{"formula": "an adlayer of atomic Cl on Mo/Si-terminated tetragonal MoSi2(110)", "case": "1.25 nm² cell", "xc": "rev-vdW-DF2", "WF at 10.4 per nm² [eV]": 5.65, "mean Bader partial charge summed over each adsorbate, at 10.4 adsorbates per square nanometer [e]": -0.57, "WF at 11.2 per nm² [eV]": 5.75, "mean Bader partial charge summed over each adsorbate, at 11.2 adsorbates per square nanometer [e]": -0.57}
{"formula": "adsorbed layer of Si atoms on Al-terminated theta-CuAl2(001)", "case": "1.46 nm² cell", "xc": "rev-vdW-DF2", "remark": "the surface itself rearranges", "WF at 10.9 per nm² [eV]": 4.69, "mean Bader partial charge summed over each adsorbate, at 10.9 adsorbates per square nanometer [e]": -0.59}
{"formula": "fully strained (unrelaxed in-plane) epitaxial Ir layer on Ru(0001)", "case": "2 monolayers", "xc": "r2SCAN+rVV10", "surface work function [eV]": 5.58, "nearest-neighbour distance between first-layer atoms and substrate Ru atoms [angstrom]": 2.66, "average Bader charge of the first-layer atoms [e]": -0.04, "magnitude of the Hirshfeld spin population N↑ − N↓ per atom in the top layer [Bohr magnetons]": 0.00, "d-band center (ε_d) of the topmost layer relative to E_F [eV]": -2.29}
{"formula": "clean Cu(110) surface after uptake of 5.6 O atoms/nm²", "case": "0.72 nm² cell", "xc": "RPBE//r2SCAN+rVV10", "remark": "a rebuilt layer, which a real surface needn't reach; r2SCAN+rVV10 missed its lab check on level shifts", "electron work function [eV]": 4.46, "work function change upon surface modification [eV]": 0.17}